DFT results

We ran HISS on interstitial H near the interface of Al2O3 on As-terminated GaAs(001) (4.4 Å into the amorphous Al2O3 from interface 1, the upper As-terminated (001) face of GaAs against Al2O3, bonded to 1 O at charge +1, bonded to 1 Al at charge -1) (remark: one site in one model; shallow levels aren't counted; its depth differs with its charge) and found that its most stable defect charge state with the Fermi energy at the valence-band maximum of GaAs is 1 e and its stable charge q at the GaAs conduction-band edge Fermi level position is -1 e.